crystal; symmetry; functional; result
Rh2Zn2Ge; P4/mbm, No. 127; DFT-r2SCAN; "average Bader charge of Rh -0.61 e; average Bader charge of Zn 0.43 e; average Bader charge of Ge 0.36 e"
BaZn3Sb3; R-3, No. 148; r2SCAN+rVV10; "average Bader charge of Ba 1.31 e; average Bader charge of Zn 0.31 e; average Bader charge of Sb -0.74 e"
CaHgSiO4·H2O; Cc; DFT-r2SCAN; "average Bader charge of Ca 1.64 e; average Bader charge of Hg 1.05 e; average Bader charge of H 0.63 e; average Bader charge of Si 3.30 e; average Bader charge of O -1.45 e"
K2Se5S4; P1; r2SCAN+rVV10; "average Bader charge of K 0.84 e; average Bader charge of Se -0.15 e; average Bader charge of S -0.23 e"
Hf6In2N; P-3m1, No. 164; DFT-r2SCAN; "average Bader charge of Hf 0.75 e; average Bader charge of In -1.25 e; average Bader charge of N -2.01 e"
Pd2AgAu5; Pbam, No. 55; DFT-r2SCAN; "average Bader charge of Pd 0.04 e; average Bader charge of Ag 0.27 e; average Bader charge of Au -0.07 e"
CaMg4In2; P4_2/mnm, No. 136; DFT-r2SCAN; "average Bader charge of Ca 1.39 e; average Bader charge of Mg 1.14 e; average Bader charge of In -2.98 e"
AcScGeO5; C2/c; DFT-r2SCAN; "average Bader charge of Sc 2.12 e; average Bader charge of Ac 2.34 e; average Bader charge of Ge 2.42 e; average Bader charge of O -1.38 e"
LaHfNi2Al4; Amm2; DFT-r2SCAN; "average Bader charge of La 1.21 e; average Bader charge of Hf 1.28 e; average Bader charge of Ni -2.87 e; average Bader charge of Al 0.81 e"
Rh2AgZn3; P4/mmm, No. 123; DFT-r2SCAN; "average Bader charge of Rh -0.53 e; average Bader charge of Ag -0.19 e; average Bader charge of Zn 0.42 e"
YPd2Sn; Fm-3m, No. 225; DFT-r2SCAN; "average Bader charge of Y 1.72 e; average Bader charge of Pd -0.87 e; average Bader charge of Sn 0.02 e"
Y2Zn2Al3; Cmcm, No. 63; DFT-r2SCAN; "average Bader charge of Y 1.56 e; average Bader charge of Zn -1.02 e"
Sc2IrPd; Fm-3m, No. 225; DFT-r2SCAN; "average Bader charge of Sc 1.62 e; average Bader charge of Ir -2.04 e; average Bader charge of Pd -1.19 e"
Ba2AgSb2; C2/m, No. 12; r2SCAN+rVV10; "average Bader charge of Ba 1.29 e; average Bader charge of Ag -0.37 e; average Bader charge of Sb -1.11 e"
Sr3Zn3In2; Cmcm; DFT-r2SCAN; "average Bader charge of Sr 1.30 e; average Bader charge of Zn -0.81 e; average Bader charge of In -0.73 e"
Ca6IrSb2; P-62m, No. 189; r2SCAN+rVV10; "average Bader charge of Ca 1.29 e; average Bader charge of Ir -3.36 e; average Bader charge of Sb -2.19 e"
Ba5Re3O15(NO3); P6_3cm, No. 185; DFT-r2SCAN; "average Bader charge of Ba 1.68 e; average Bader charge of Re 2.98 e; average Bader charge of N 0.86 e; average Bader charge of O -1.01 e"
La2Pt3As; Fmmm, No. 69; DFT-r2SCAN; "average Bader charge of La 1.73 e; average Bader charge of Pt -0.96 e; average Bader charge of As -0.57 e"
SrCdGe; Pnma, No. 62; DFT-r2SCAN; "average Bader charge of Sr 1.35 e; average Bader charge of Cd -0.08 e; average Bader charge of Ge -1.27 e"
C26H40P2; P-1, No. 2; r2SCAN+rVV10; "average Bader charge of C -0.14 e; average Bader charge of H 0.01 e; average Bader charge of P 1.50 e"
ScNiZnIn; F-43m, No. 216; DFT-r2SCAN; "average Bader charge of Sc 1.45 e; average Bader charge of Ni -0.90 e; average Bader charge of Zn -0.40 e; average Bader charge of In -0.15 e"
ZnCo2Se4; Fd-3m; DFT-r2SCAN; "average Bader charge of Zn 0.78 e; average Bader charge of Co 0.64 e; average Bader charge of Se -0.51 e"
NiPt2F8; C2/m, No. 12; r2SCAN+U; "average Bader charge of Ni 1.55 e; average Bader charge of Pt 1.66 e; average Bader charge of F -0.61 e"
Cs2(SH)I; P2_1/m, No. 11; r2SCAN+rVV10; "average Bader charge of Cs 0.81 e; average Bader charge of H -0.11 e; average Bader charge of S -0.72 e; average Bader charge of I -0.78 e"